With DFT (PBEsol), we obtain for 6H-SiC (P63mc configuration 2 prior to optimization) an energy difference ΔE with respect to the R3m phase of -0.26 meV per atom.
Calculations on cubic BaTiO3 (Pm-3m) with DFT (PBE) yield an energy difference ΔE with respect to the R3m phase of 14.68 meV per atom.
With SevenNet-l3i5 (machine-learned potential), we obtain for normal spinel MgGa2O4 an energy difference ΔE with respect to the R3m phase of -16.06 meV per atom.
Calculations on O3-type NaVS2 with DFT (r2SCAN) (remark: doubtful: it includes the strain energy of another functional's geometry) yield an energy difference ΔE with respect to the R3m phase of -23.26 meV per atom.
Calculations on BiSb (Fm-3m) with DFT (PBEsol) (remark: doubtful: it includes the strain energy of another functional's geometry) yield an energy difference ΔE with respect to the R3m phase of 29.10 meV per atom.
Calculations on cubic KNbO3 with DFT (PBEsol) yield an energy difference ΔE with respect to the R3m phase of 6.05 meV per atom.
Calculations on MgCdTe2 (I-42d) with optB88-vdW yield an energy difference ΔE with respect to the R3m phase of -0.25 meV per atom.
With DFT (PBEsol), we obtain for ordered Cd0.5Zn0.5S (P-4m2, No. 115) an energy difference ΔE with respect to the R3m phase of -15.29 meV per atom.
With MACE-MPA-0 (machine-learned potential), we obtain for B1 N1 (P-6m2, No. 187) (remark: doubtful: it includes the strain energy of another functional's geometry) an energy difference ΔE with respect to the R3m phase of -1.01 meV per atom.
Calculations on wurtzite GeC (P63mc) (started as wurtzite) with GFN1-xTB (tight binding) yield an energy difference ΔE with respect to the R3m phase of 6.38 meV per atom.
With CHGNet 0.3.0 (machine-learned potential), we obtain for ordered Cd0.5Zn0.5Se (P-4m2, No. 115) an energy difference ΔE with respect to the R3m phase of -6.37 meV per atom.
With PW91, we obtain for O3 Sr1 Ti1 (P4mm, No. 99) (remark: doubtful: it includes the strain energy of another functional's geometry) an energy difference ΔE with respect to the R3m phase of 0.29 meV per atom.